DFT results

crystal & space group & method & density of states at the Fermi level [per eV per atom] \\
\hline
Ti₄BTe₂ & I4/m & r2SCAN & 0.31 \\
ZrRhPdSn & F4̄3m & r2SCAN & 0.63 \\
Ti₃Ni₄P₄ & Immm & r2SCAN & 0.57 \\
Ti3TaPd2 & P4/mmm & r2SCAN & 0.96 \\
NiSbP & P2₁/c & r2SCAN & 0.37 \\
YPdSb & P6₃mc & r2SCAN & 0.074 \\
Mg₂FeRuGe₂ & Ibam & r2SCAN & 0.23 \\
CrFeCoNi & Pm & r2SCAN & 0.72 \\
VMnCoGa & P-43m & r2SCAN & 0.52 \\
SrWNiP2 & I-4m2 & r2SCAN & 0.43 \\
Y₅Ru₄Ga & P4/mmm & r2SCAN & 0.57 \\
Pa3Cu2Si4 & C2/m & r2SCAN & 0.83 \\
CoRhTeO₆ & P3̄1c & r2SCAN+U & 0.43 \\
CuAu₅Zn₄ & P4/mmm & r2SCAN & 0.25 \\
CaPd₄Cu₂ & I4/mmm & r2SCAN & 0.32 \\
YScAg₂ & Fm3̄m & r2SCAN & 0.67 \\